First-principles data

[r²SCAN+rVV10] Ru2Rh3CoAl6 [I4/mmm], neutral Rh vacancy (8-fold site), 24-atom cell: DOS within ~0.4 eV of EF = 0.299 states/eV per atom
[MS-B86bl] calcium zinc aluminum silicide CaZn₂AlSi [I4̄m2, No. 119], neutral Ca monovacancy (V_{Ca}), supercell of 25 atoms: DOS within ~0.4 eV of EF = 0.272 states/eV per atom
[PBEsol] CsInBr3 [R-3], neutral Br vacancy, 30-atom cell, from the pure elements: ΔEf = 2.10 eV
[r2SCAN] ordered Mg₀.₅Cd₀.₅Te(010) slab [C2/m, No. 12], 6.3 Å thick film (remark: doubtful): DOS within ~0.2 eV of EF = 0.216 states/eV per atom
[HSEsol] calcium platinum silicide CaPtSi [P2₁3, No. 198], (001) face, 6.3 Å thick film: DOS within ~0.2 eV of EF = 0.403 states/eV per atom
[HISS+SOC] SnPtO4 [I41md], (110) surface, 6.9 Å film: ionisation energy = 8.61 eV
[mBEEF] Cr3GaN [R-3m], Si substituting for Ga, 1 in 7 (remark: doubtful: it includes the strain energy of another functional's geometry): substitutional energy = 0.02 eV
[MVS] In₂Zn₂AgNaS₆ [Pm, No. 6]: me* = 0.24 m₀
[PET-OMAD-S (machine-learned potential)] La₂Zn₂In intermetallic [P4/mbm, No. 127], (100) face, 7.2 Å thick film: E_surf = 0.89 J/m^2
[PET-MAD-S 1.6 (machine-learned potential)] Ba2CuAgAs2 [Amm2]: formation energy per atom = -0.86 eV atom⁻¹
[PBEsol] InPS2Se2 [P1], Cl substituting for S (site 1 of 2), 1 in 12: net μ_spin per cell = 1 μB, maximum local spin moment = 0.207 μB
[PBEsol] lanthanum manganese nitride La₃Mn₂N₅ [Immm, No. 71], (010) face, 5.6 Å thick film (remark: not the ground state): magnetic moment = 0.22 μB/atom
[BEEF-vdW] HfPd₂In intermetallic [P4/mmm, No. 123]: DOS within ~0.2 eV of EF = 0.513 states/eV per atom, average band velocity magnitude at EF = 4.242 10⁵ m/s
[LDA] K2Pd2CoS4 [Fmmm], (110) surface, 7.9 Å film (remark: doubtful: it includes the strain energy of another functional's geometry): E_surf = 0.94 J/m^2
[HISS] KTlCdSnTe4 [I222], (010) surface, 12.6 Å film (remark: doubtful: it includes the strain energy of another functional's geometry): E_surf = 0.15 J/m^2
[r2SCAN] TlHg₂CsTeSe₃ [P1, No. 1]: formation energy per atom = -0.51 eV atom⁻¹